HSE06 gives the Co_Hf defect in ferroelectric orthorhombic hafnia a shortest Co–O bond length, q = +2 of 1.82 Å, a Co dopant offset from the lattice site at q = +2 of 0.34 Å, a shortest Co–O bond length, q = -1 of 1.83 Å, a Co dopant offset from the lattice site at q = -1 of 0.26 Å, a shortest Co–O bond length, q = -2 of 2.06 Å and a Co dopant offset from the lattice site at q = -2 of 0.13 Å.

r2SCAN predicts that the Co_Zr defect in rhombohedral PZT 50/50 (#160) (remark: this charge state isn't settled) has a shortest Co–O bond length, q = +4 of 1.79 Å, a Co dopant offset from the lattice site at q = +4 of 0.21 Å, a shortest Co–O bond length, q = +1 of 1.78 Å, a Co dopant offset from the lattice site at q = +1 of 0.24 Å, a shortest Co–O bond length, q = 0 of 1.83 Å and a Co dopant offset from the lattice site at q = 0 of 0.25 Å.